DFT results

Within HSE06, a Hg atom occupying a Sn lattice site in rutile tin dioxide (charge +1, spin 1/2, about C2h symmetry, nucleus: Sn with 6 O at 2.03 to 2.09 Å, 2.03 Å from the atom with the most spin, mean of 2 alike) (remark: the isotropic part lacks core polarization) is found to have an isotropic ¹¹⁹Sn hyperfine coupling constant A_iso of 187 MHz and an axial component b of the tin-119 hyperfine tensor (A∥ = A_iso + 2b) of -2.10 MHz.